Simulation summary

With DFT-PBEsol, we obtain for a Hg substitutional on Al (site 1 of 2) in monoclinic Sc5Al3N8 (P2/m) (1 out of 6) (remark: doubtful: the moment doesn't fit the electron count, so bands are partly filled on this k-mesh) a net spin moment of the cell of 0.649 μB and a largest spin moment on one atom of 0.097 μB.

Calculations on a Lu substitutional on La in rhombohedral perovskite LaCuO3 (1 out of 8) with DFT-PBEsol yield a substitution energy of 0.71 eV.